First-principles data

Compound & Symmetry & Case & Theory & Volume per atom [Å3/atom] \\
\hline
Sn3Si2 & #166 & - & PET-OMat-S (machine-learned potential) & 30 \\
InBNAs & #160 & - & MACE-MPA-0 (machine-learned potential) & 15 \\
Cd2Zn4SeS5 & #1 & - & GGA-PBEsol & 21 \\
MgZnTe2 & #115 & +1% (100) biaxial strain & AM05 & 32 \\
ScAuAg & P4/mmm & - & PET-MAD-S 1.6 (machine-learned potential) & 19 \\
InAlP2 & #122 & -1.5% (001) biaxial strain & GFN1-xTB (tight binding) & 23 \\
Ag2CdPbS4 & #121 & - & r²SCAN & 25 \\
BaYTe2 & #123 & - & MACE-MPA-0 (machine-learned potential) & 36 \\